First-principles data

Crystal  Case  Theory  Remark  Mean Ni-H bond length between added atoms and substrate [Å]  Mean Si-C bond length between added atoms and substrate [Å]  Mean Si-H bond length between added atoms and substrate [Å]  Mean Si-O bond length between added atoms and substrate [Å]
thin melt-and-quench SiOCH overlayer on the (010) surface of MnP-type NiSi  layer of 50 atoms per nm², mean of 2 samples, 114 Å² surface cell  DFT-r2SCAN  a learned potential made the layer  1.64  1.87  1.59  1.66